When TiPd3In (space group C2/c) is calculated with r²SCAN, the ρ × λ (worst axis) is 30.3 ×10⁻¹⁶ Ω m².
When BaNi6Al12 (space group R-3m) is calculated with r²SCAN, the ρ × λ (worst axis) is 27.5 ×10⁻¹⁶ Ω m².
We ran r²SCAN on Ag4Zn3Al (space group I4/mmm) and found that its ρ × λ (worst axis) is 10.8 ×10⁻¹⁶ Ω m².
We ran r²SCAN on Sc2CoInC (space group P4/mmm) and found that its ρ × λ (worst axis) is 25.3 ×10⁻¹⁶ Ω m².
We ran r²SCAN on RhPd3Pt3 (space group R-3) and found that its ρ × λ (worst axis) is 9.06 ×10⁻¹⁶ Ω m² and its current spin polarization is 27 %.
We ran r²SCAN on Pt6CuGa2 (space group P42/mnm) and found that its ρ × λ (worst axis) is 13.8 ×10⁻¹⁶ Ω m².
When ZrCu8In3 (space group P3m1) is calculated with r²SCAN, the ρ × λ (worst axis) is 23.4 ×10⁻¹⁶ Ω m².
We ran r²SCAN on Ba2Pt3InSn4 (space group P-4m2) and found that its ρ × λ (worst axis) is 33.2 ×10⁻¹⁶ Ω m².
We ran r²SCAN on Pd2Pt2Au3 (space group C2/m) and found that its ρ × λ (worst axis) is 16.2 ×10⁻¹⁶ Ω m².
When Sr2Ag5In5 (space group Pmmm) is calculated with r²SCAN, the ρ × λ (worst axis) is 20.4 ×10⁻¹⁶ Ω m².
When Sr2InGa3 (space group Cm) is calculated with r²SCAN, the ρ × λ (worst axis) is 61.7 ×10⁻¹⁶ Ω m².
We ran r²SCAN on LaNi2RuB (space group P4/mmm) and found that its ρ × λ (worst axis) is 42.4 ×10⁻¹⁶ Ω m².
We ran r²SCAN on Sr2Pt4GeAs3 (space group P-4m2) and found that its ρ × λ (worst axis) is 31.3 ×10⁻¹⁶ Ω m².
When TaMoIr2 (space group P4/mmm) is calculated with r²SCAN, the ρ × λ (worst axis) is 7.29 ×10⁻¹⁶ Ω m².
We ran r²SCAN+rVV10 on Y8GaGe3Se4 (space group R-3m) and found that its ρ × λ (worst axis) is 73.8 ×10⁻¹⁶ Ω m².
We ran r²SCAN on Mg6RuGa2 (space group P-62m) and found that its ρ × λ (worst axis) is 25.2 ×10⁻¹⁶ Ω m² and its current spin polarization is 16 %.